Calculated properties

Within r2SCAN, the zirconium titanium niobium nitride ZrTi$_{4}$Nb$_{3}$N$_{8}$ (R3m, no. 160) (at 10 GPa) is found to have a density of states within about 0.4 eV of the Fermi energy of 0.383 states/eV per atom.